DFT results

According to r²SCAN with HSE06 band edges, Li_Sr in GeO6SrTe (P312) (in the growth environment that most promotes this defect) (remark: further charges may be stable) has a defect formation energy at the valence band maximum (q = +1) of 2.42 eV, a defect formation energy at the valence band maximum (q = 0) of 2.70 eV and a defect formation energy at the valence band maximum (q = -1) of 4.24 eV.

At the r²SCAN+rVV10 with HSE06 band edges level, interstitial O in K3OI (Pm-3m) (in the growth that favours it most) (remark: further charges may be stable) shows a defect formation energy at the valence band maximum (q = 0) of 0.71 eV, a defect formation energy at the valence band maximum (q = -1) of 2.55 eV and a defect formation energy at the valence band maximum (q = -2) of 4.66 eV.

At the r²SCAN+rVV10 with HSE06 band edges level, As on Se's site in rock-salt CaSe (Fm-3m) (in the growth that favours it most) shows a defect formation energy at the valence band maximum (q = +3) of 1.30 eV, a defect formation energy at the valence band maximum (q = +2) of 1.14 eV, a defect formation energy at the valence band maximum (q = +1) of 0.72 eV, a defect formation energy at the valence band maximum (q = 0) of 1.05 eV and a defect formation energy at the valence band maximum (q = -1) of 2.09 eV.

At the r²SCAN with HSE06 band edges level, In_Zn in O9S2Zn3 (P21/m) (at (0, 0, 0) on Wyckoff site 2a, growth optimized to form this defect) shows a defect formation energy at the valence band maximum (q = +1) of -2.21 eV, a defect formation energy at the valence band maximum (q = 0) of 2.55 eV and a defect formation energy at the valence band maximum (q = -1) of 6.44 eV.